According to r²SCAN, Mg8NiIn2 [#71] has a ρ of 3.47 g/cm^3, an energy relative to competing phases of 24 meV per atom, a cohesive energy per atom of 2.19 eV/atom and an electronic DOS g(EF) of 0.37 per eV per atom.

According to r²SCAN, Co6NiPt [#225] has an incompressibility of 207 GPa.

According to r²SCAN, the (110) surface of NaTcO(AsO4) [Pna21] (remark: may be polar) has a γ_surf of 0.6 J/m².

At the r²SCAN level, the (100) Cu5AuSnGe surface [#25] shows a γ_surf of 0.9 J/m².

At the r²SCAN level, CdTeO2F2 [Cmcm] shows an incompressibility of 55 GPa.

At the r²SCAN level, the (11-1) surface of MoMn4C2 [C2/c] shows a WF of 4.1 eV.

According to PBEsol+DMFT at 600 K with J = 0.92 eV and a fixed double counting, Ti4Mn6GeSi [#164] (j: 0.92, double counting: fixed, bands: pbesol, kelvin: 600) has a magnetic-ion PDOS normalized to the total DOS at the poorer DMFT gap edge (0 when the gap is absent or determined by a wide band) of 0.00 %.

According to r2SCAN+U, MnFe6In3GaTiO18 [Pnn2] has a μ₀M (noncollinearity allowed) of 0.12 T and a stabilization energy of the lowest collinear or noncollinear state relative to the ferromagnet of 210 meV per magnetic atom.

At the r2SCAN+rVV10 level, AgInPo2 [#122] shows a magnetic moment per atom of 0.0 μ_B/atom.

According to r²SCAN, FeCo5Pd2N2 [#139] has an average volume per atom of 11 Å3/atom.

According to r²SCAN, CsLiMgH4 [#8] has an average volume per atom of 15 Å3/atom.

At the r²SCAN level, CrNb8VO7 [#123] shows a calculated energy gap of 0.0 eV.

At the r2SCAN+rVV10 level, AgZn2InSe4 [#82] shows an average volume per atom of 25 Å3/atom.

According to r²SCAN, In2MoO3 [#6] has an average volume per atom of 17 Å3/atom.

At the r²SCAN level, LaCrS3 [#62] shows a largest atomic magnetic moment of 2.73 Bohr magnetons, a magnetization of 0.00 T and a FM stabilisation energy against the most favourable competing order of -6 meV per magnetic atom.

According to r²SCAN, NaReSiO6 [#2] has an average volume per atom of 15 Å3/atom.